Simulation summary

The etch step (*O)3SiBr + H2O(g) → (*O)2SiBr(OH) + *OH (H2O breaking the Si-O back bond) on low-cristobalite SiO2(101) carrying 4.9 single silanol (≡Si–OH) sites per nm² (computational cell spanning 1.63 nm² in the surface plane) was studied in rev-vdW-DF2//r2SCAN+rVV10 (remark: r2SCAN+rVV10 missed its lab check on barriers; a lower path may exist), where its reaction barrier measured from the adsorbed initial state equals 1.78 eV, its E(TS) − E(separated reactants) equals 1.19 eV and its activation energy of the reverse reaction equals 0.17 eV.

Within HSE06-D3(BJ)//r2SCAN+rVV10 with a CCSD(T) cluster correction, the etch step (*Si)SiHF2 + H2O(g) → *SiH + SiHF2(OH)(g) (H2O breaking the last Si-Si back bond) on Si(111) with a monolayer of H (one on each outermost Si atom) (computational cell spanning 1.15 nm² in the surface plane) (remark: r2SCAN+rVV10 missed its lab check on barriers) is found to have a reaction barrier measured from the adsorbed initial state of 1.49 eV, an E(TS) − E(separated reactants) of 1.29 eV, an energy barrier for the back reaction from the adsorbed product complex of 2.49 eV and an overall energy barrier (largest increase from any state to a subsequent one, including desorption) of 1.49 eV.

Within RPBE//r2SCAN+rVV10, the reaction SiH2Cl2(g) → SiHCl2* + H* (dissociative adsorption) at the two atoms of one dimer (bare Si and bare Si) on bare Si0.5Ge0.5(001)-2×1 surface (cell cross-section 2.46 nm² parallel to the surface) (remark: r2SCAN+rVV10 missed its lab check on barriers; one random arrangement of the alloy) is found to have an activation energy with respect to the adsorbed reactant of 0.28 eV, an apparent activation energy (TS relative to the separated reactants) of 0.40 eV, a reverse reaction barrier of 1.97 eV and an overall activation energy, largest rise from any state to a later one of 0.40 eV.